Computed values

HfOSe [P213] was studied in r²SCAN, where its m*_pol (electron) equals 1.3 m_0.

Ti6ZnBi [Pm-3] was studied in r²SCAN (remark: The state that began with all its spins parallel has moments of quite other sizes, and lies 3.4 meV per spin above this order in r2SCAN, which is far more than in the model. So its spins don't follow the model, and none of these values can be relied on), where its Curie-Weiss temperature θCW equals 442 K.

Within r²SCAN, Sr5Ag [C2/m] is found to have a PDOS(EF) of strontium 4d orbitals per eV per atom of Sr of 0.68 and a PDOS(EF) of silver 4d orbitals per eV per atom of Ag of 0.022.

Within r²SCAN, Hf2ZrNi2AuZn3 [Amm2] is found to have an electric field gradient Vzz at Hf of 8.91 ×10²¹ V/m², a hafnium electric field gradient (EFG) asymmetry parameter of 0.00, an absolute value of the nuclear quadrupole coupling constant of hafnium of 726 MHz and a highest Hf NQR frequency of 156 MHz.

Within r2SCAN and r2SCAN+rVV10, Mg2TeSe [R3m] (remark: signs depend on the cell's orientation) is found to have a r33 Pockels coefficient of -0.39 pm/V.

FeRh6Zn [P4/mmm] was studied in r2SCAN+SOC, where its MAE/V equals 0.45 MJ/m³ and its magnetic anisotropy energy (MAE) equals 0.31 meV per magnetic atom.

Ni2IrSb6 [P-31m] was studied in r²SCAN, where its absolute value of the nuclear quadrupole coupling constant of iridium equals 78.9 MHz and its highest Ir NQR frequency equals 39.4 MHz.

Within r²SCAN, NZP-type BaZr4(PO4)6 (T/K = 300) is found to have a heat-capacity-weighted anharmonic linewidth (% of frequency) of 3.2.

Within r2SCAN+rVV10, Y4IrTe3 [Cmmm] is found to have a DOS at the Fermi level of 0.38 per eV per atom and an unenhanced Sommerfeld coefficient γ of 7.12 mJ/(mol K²).

Within r2SCAN+rVV10, NaF (001) (rock salt type) with an Ir (111) overlayer is found to have an interfacial distance of 3.01 Å.

Within r²SCAN, BaHgO2 [R-3m] is found to have an electric field gradient Vzz at Hg of -78.4 ×10²¹ V/m² and a mercury electric field gradient (EFG) asymmetry parameter of 0.00.

LaMgAuTe3 [P21/m] was studied in r2SCAN+rVV10, where its electric field gradient Vzz at Au equals 8.21 ×10²¹ V/m², its gold electric field gradient (EFG) asymmetry parameter equals 0.48, its absolute value of the nuclear quadrupole coupling constant of gold equals 109 MHz and its highest Au NQR frequency equals 56.3 MHz.

Electrons in YCuS2 [P212121] was studied in r2SCAN+SOC, where its largest ratio of power factor to scattering time at 600 K with a thermopower of at least 100 μV/K in magnitude equals 26 ×10¹⁰ W/(m K² s).

The 197Au Mössbauer spectrum of MgPd3Au2 [P-62m] was studied in r²SCAN, where its quadrupole splitting (QS) at the Au site equals -1.14 mm/s, its electric field gradient Vzz at Au equals -10.8 ×10²¹ V/m² and its gold electric field gradient (EFG) asymmetry parameter equals 0.00.

Within r2SCAN+SOC, MgPdTeO6 [P-31c] is found to have an intrinsic electron or hole concentration at 900 K of 5.6e+15 per cm³.

Within HSE06+SOC, holes in Li3Zn2Sn4 [P63/mmc] is found to have a (S²σ/τ)_max at T = 600 K of 7.0 ×10¹⁰ W/(m K² s) and a (S²σ/τ)_max at T = 900 K of 14 ×10¹⁰ W/(m K² s).

Within r2SCAN+rVV10 shifted to the HSE06 gap, CeOI [P4/nmm] is found to have a photon energy at which the direct absorption coefficient reaches 1 μm⁻¹ of 3.57 eV, a theoretical onset energy in excess of the band gap Eg of 0.30 eV, a photon energy at which the direct absorption coefficient reaches 10 μm⁻¹ of 6.21 eV, an α_dir(589 nm) of 0.00 per μm and a photovoltaic efficiency limit of a 0.5 μm film from direct optical transitions of 1.1 %.

Nb2MnCo9 [P4/mmm] was studied in r2SCAN+SOC, where its MAE/V equals -0.60 MJ/m³ and its magnetic anisotropy energy (MAE) equals -0.053 meV per magnetic atom.

MnPdF6 [R-3] was studied in r2SCAN+U, where its conduction-band effective mass parallel to the ab plane equals 8.0 m_0 and its effective electron mass in the c direction equals 5.9 m_0.

Within r2SCAN+rVV10, the 197Au Mössbauer spectrum of RbAuBr2 [R-3m] is found to have a quadrupole splitting (QS) at the Au site of -3.94 mm/s, an electric field gradient Vzz at Au of -37.2 ×10²¹ V/m² and a gold electric field gradient (EFG) asymmetry parameter of 0.00.

Experiment gives ZnO (P63mc) a defect level below the conduction band of 65 meV (for Al, donor, Zn site, temperature-dependent Hall). An Al atom occupying a Zn lattice site (Al_Zn) in B4 ZnO was studied in HSE06 (remark: further charges may be stable), where its (1+/0) defect level above the top of the valence band equals 2.49 eV.

the InxAl1−xN (x = 0.25)/In0.125Al0.375Ga0.5N interface grown on GaN(0001) was studied in HSE06+SOC, where its barrier height for electrons going from In0.25Al0.75N to In0.125Al0.375Ga0.5N equals 0.006 eV and its theoretical band gap of In0.125Al0.375Ga0.5N equals 3.436 eV.

Within r²SCAN, the 193Ir Mössbauer spectrum of Cr2NiIr2 [C2/m] is found to have a quadrupole splitting (QS) at the Ir site of -0.67 mm/s, an electric field gradient Vzz at Ir of -3.92 ×10²¹ V/m² and an iridium electric field gradient (EFG) asymmetry parameter of 0.82.

Within HSE06, a F atom occupying a N site (F_N) in amorphous Si0.4N0.4O0.2 (avg. over sites) (remark: this method missed its lab check in oxides; a learned potential made the glass; only 2 of 6 sites gave a value) is found to have a vertical trap level above the valence band edge for q = -1 → 0 of 2.41 eV and an E_CBM − ε_vert(-1→0) of 2.47 eV.